DFT results

According to DFT-r2SCAN, ScAg2Zn10 (Fmmm, orthorhombic) has a volume-normalised absorption cross-section of a small spherical particle in water over 400–700 nm of 12 μm²/μm³ and a volume-normalised absorption cross-section of a small spherical particle in water over 700–1350 nm of 3.7 μm²/μm³.

According to r2SCAN+rVV10, BaCaTe2 (Pmmn, orthorhombic) has a valence-band separation Ev1 − Ev2 of 0.00 eV.

According to r2SCAN+rVV10, CsTl4Sb2 (Cmmm, orthorhombic) has an atomic volume of 35 Å^3/atom.

At the DFT-r2SCAN level, BaAg2Al3 (C2/m, monoclinic) shows a calculated bandgap of 0.0 eV.

At the DFT-r2SCAN level, Y3AgSnSe7 (P63, hexagonal) shows a formation enthalpy of -1.5 eV atom⁻¹.

According to r2SCAN+rVV10, TlAuCl2 (R-3m, rhombohedral) has an in-plane electron effective mass m*ab of 1.1 m_e and an electron effective mass me* along the c direction of 0.36 m_e.

According to DFT-r2SCAN, MoCrAs2 (Imm2, orthorhombic) has a net magnetic moment μ of 0.0 μ_B/atom.

At the r2SCAN+rVV10 level, MgPaI6 (C2/m, monoclinic) shows a formation enthalpy of -1.1 eV atom⁻¹.

At the DFT-r2SCAN level, Pd8Bi2S (Immm, orthorhombic) shows an Im ε_inter at ħω = 3 eV of 12 and an Im ε_inter at ħω = 5 eV of 6.5.

At the r2SCAN+U level, BaV4O9 (P2/c, monoclinic) shows a shear modulus G of 52.5 GPa, a tensile modulus of 132 GPa, a Poisson's ratio of 0.25, a density of 4.79 g/cc, a bulk modulus of 78.0 GPa and an AU of 1.3.

According to DFT-r2SCAN, Mg5Au3Sn (P63/mcm, hexagonal) has an Au 5d orbital occupancy per atom of 9.8, a centroid of the occupied Au 5d PDOS (EF = 0) of -5.08 eV, a Sn 5s orbital occupancy per atom of 1.7, a centroid of the occupied Sn 5s PDOS (EF = 0) of -7.33 eV, a Sn 5p orbital occupancy per atom of 3.4 and a centroid of the occupied Sn 5p PDOS (EF = 0) of -3.58 eV.

At the r2SCAN+U level, KCrUO6 (P21/c, monoclinic) shows a hole eff. mass (b direction) of 23 m_e.